Calculated properties

## orthorhombic Sc₂Ba₂O₅ (#46)
DFT-r2SCAN results
formation energy: -3.41 eV per atom

## rhombohedral Pt₈RhB (#160)
DFT-r2SCAN results
formation energy: -0.08 eV per atom